Calculated properties

DFT-HSE06 run on oxygen vacancy with an added nitrogen atom near the interface of monoclinic HfO2(001) deposited on amorphous SiO2, m-HfO2 side of interface 1, defect-interface separation 1.5 Å (remark: one site in one model; includes a wider rearrangement of the stack; not checked against measurements) finished: binding energy with respect to atomic N (positive = exothermic binding), q = +1 → +1 = 4.16 eV
harmonic transition-state theory on optB88-vdW//rev-vdW-DF2 run on reaction Ti(CH3CH(CH3)O)4* + H* → Ti(CH3CH(CH3)O)3* + CH3CH(CH3)OH* on Si/Ti-terminated C54-TiSi2(131) (axes a < b < c) (remark: the same calculation in rev-vdW-DF2 missed its lab check on barriers; the saddle is only one stage's, and another may be higher; DFT didn't follow the whole path) finished: log10 of the forward reaction rate per site in s⁻¹ at unit coverages and 200 °C = -2.7, log10 of the forward reaction rate per site in s⁻¹ at unit coverages and 300 °C = 0.1, log10 of the forward reaction rate per site in s⁻¹ at unit coverages and 400 °C = 2.0, common logarithm of the rate constant of the back reaction in s⁻¹ per site, at 300 °C and unit coverages = -5.4
DFT-HSE06 run on an adatom of Ni on free-standing monolayer WS2 (2H) under 2% biaxial compression (remark: a hybrid suits the metal reservoir poorly; not checked against measurements) finished: E^f[D^0] with fcc Ni as the Ni reservoir = 1.79 eV
DFT-r2SCAN run on C_O-H complex near the a-HfO2/a-In2O3 interface, a-In2O3 side of interface 1, d = 2.3 Å (remark: one site in one model; includes a wider rearrangement of the stack; an unsure charge correction; the passivant doesn't stay bonded at the defect; its depth differs with its charge; not checked against measurements) finished: passivation energy with respect to molecular H2 for E_F at midgap of amorphous In2O3 (exothermic < 0) = -1.17 eV
DFT-HSE06 run on InAl3P4 in P-43m, Ir incorporated on the Al sublattice (Ir_Al), ordered alloy finished: shortest Ir–P separation, defect charge +2 = 2.27 Å, Ir off-site displacement, q = +2 = 0.01 Å, shortest Ir–P separation, defect charge +1 = 2.29 Å, Ir off-site displacement, q = +1 = 0.03 Å, shortest Ir–P separation, defect charge 0 = 2.30 Å, Ir off-site displacement, q = 0 = 0.08 Å
PBEsol on rescaled r²SCAN geometries run on Cu in Fm-3m, brittle cleavage on a (100) plane containing an interstitial hydrogen layer, H areal density 3.92 nm⁻², i.e. 1 per 4 in-plane primitive cells, uncharged cell, interlayer spacing 1.79 Å at the cut finished: change in relaxed work of separation per H atom (bulk-to-surface segregation energy, negative if embrittling) = -0.63 eV, relative change in relaxed cleavage energy compared with the pristine crystal = -10.8 %
HSE06 ΔSCF on r²SCAN geometries run on wurtzite AlN in P63mc, C on N's site next to Hf on Al's site, charge 0, atom: Hf with 1 C at 2.03 Å and 4 N at 2.05 to 2.93 Å, part of the defect (remark: such values missed their lab check, which had only other elements; the frozen core may make Hf's shifts 10 to 20% too large) finished: Hf 4f core-level binding energy shift relative to substitutional Hf on the Al site in charge state +1 = -1.37 eV
HSE06-D3(BJ)//r²SCAN+rVV10 run on SiO2(101) (α-cristobalite) with 4.9 F nm⁻², ligand transfer F* + HCOOH → HCOO* + HF, which hands HCOO to a top Si atom (originally bonded to 3 O and 1 F), 1.63 nm² slab cell (remark: r2SCAN+rVV10 missed its lab check on barriers) finished: activation energy from the adsorbed state = 0.87 eV, E_TS − E_separated reactants = 0.47 eV, activation energy of the reverse reaction, measured from the adsorbed products = 0.37 eV, overall barrier height with desorption, max(E_j − E_i) for state j after state i = 0.91 eV
DFT-r2SCAN run on S on N's site with added H near the interface of SiO2 on the polar faces of GaN, 3.9 Å into the GaN from its (0001) gallium-face interface with SiO2 (interface 1) (remark: one site in one model; shallow levels aren't counted) finished: q(E_F = E_VBM), GaN = 2 e, stable charge state at the CBM of GaN = 0.00 e
rev-vdW-DF2//r²SCAN+rVV10 run on bare Al(100) following iodine adsorption, 9.4 × 10¹⁴ cm⁻² I added, removal of one surface atom as AlI(g), 1.27 nm² slab cell (remark: not checked against measurements; a rebuilt layer, which a real surface needn't reach; an upper bound) finished: removal energy of the most easily removed site found, with surface species providing any ligands = 1.85 eV
PBEsol at r²SCAN's lattice run on zircon-type ZrSiO4, O vacancy defect paired with H at an interstitial site (v_O–H_i), charge -2, C1 symmetry, local vibrational mode: the only one, mainly a stretch of Zr-H finished: harmonic mode frequency ω (96-site supercell, Brillouin zone sampled at one point) = 1601 cm⁻¹
harmonic transition-state theory on RPBE//rev-vdW-DF2 run on CF3CHO* → CF3CO* + H* on Ir(111) precovered with 2.9 I/nm², slab cell with a surface area of 1.03 nm² (remark: any barrier to entering the layer is left out; only an estimate, as no saddle converged) finished: log10 of the reactive sticking coefficient at 300 °C, neglecting site blocking by the layer = -5.6